First-principles data

rock-salt PbSe (space group Fm-3m), (001) surface, 15.5 Å film by WC -> electron affinity (EA) 3.95 eV; vs experiment: PbSe (Fm-3m): electron affinity 4.2 eV
Ge₃S₂SeSn₃Te₃ (space group Cm, monoclinic), (010) surface plane, 18.6 Å film by DFT-PBE -> electron affinity (EA) 4.00 eV
orthorhombic Cd₂O₄Sn, (010) surface plane, 14.9 Å film by DFT-PBE -> electron affinity (EA) 5.30 eV
MgPbS₂ (space group Pmmn, orthorhombic), (010) surface plane, 14.2 Å film by DFT-PBE -> electron affinity (EA) 3.28 eV